Computed values

LAK gives Pd2PtIn3 (P-3m1) a near-Fermi-level density of states (DOS, window half-width ≈ 0.4 eV) of 0.322 states/eV per atom and an excess enthalpy over a mechanical mixture of Pm-3m PdIn and Pm-3m PtIn of -28.60 meV atom⁻¹.
vdW-DF2 predicts that MgIn3 (Fmmm) has a near-Fermi-level density of states (DOS, window half-width ≈ 0.4 eV) of 0.534 states/eV per atom.
MS0 predicts that Cu2In (C2/c) has a near-Fermi-level density of states (DOS, window half-width ≈ 0.4 eV) of 0.271 states/eV per atom.
vdW-DF3-opt1 gives PdNi2Cd3 (P4/mmm) a near-Fermi-level density of states (DOS, window half-width ≈ 0.4 eV) of 0.437 states/eV per atom.
HISS predicts that LaRhGa3 (Fmm2) has a near-Fermi-level density of states (DOS, window half-width ≈ 0.4 eV) of 0.449 states/eV per atom.
hybrid DFT (HSE06) predicts that CaYIr4 (F-43m) has a near-Fermi-level density of states (DOS, window half-width ≈ 0.4 eV) of 0.599 states/eV per atom.
DFT (r2SCAN) gives TaVCu6Zn4 (I4/mmm) (+1.2% shear strain between [110] and [001]) a near-Fermi-level density of states (DOS, window half-width ≈ 0.4 eV) of 0.473 states/eV per atom, an energy difference ΔE with respect to the unstrained lattice of 0.573 meV atom⁻¹ and a shear stress of 1.205 GPa.
WC predicts that HgBiSb (P3m1) has a near-Fermi-level density of states (DOS, window half-width ≈ 0.4 eV) of 0.332 states/eV per atom.